{"formula": "Cs(N2O3)(NO3)", "sg": "P1", "xc": "DFT-r2SCAN", "bulk modulus [GPa]": 10}
{"formula": "NiFe4W3O16", "sg": "C2", "xc": "r²SCAN+U", "bulk modulus [GPa]": 178}